{"compound": "ScWP2", "space_group": "#186", "method": "r2SCAN+rVV10", "remark": "without spin-orbit coupling", "calculated bandgap [eV]": 0.0}
{"compound": "Fe2Al2Si3", "space_group": "#7", "method": "r2SCAN meta-GGA", "remark": "the magnetic order is undecided", "largest local moment [μ_B]": 1.55, "magnetization [T]": 0.00, "absolute DOS spin polarization at EF [%]": 0.00, "lowest energy among non-FM spin configurations, referenced to FM [meV per magnetic atom]": -3}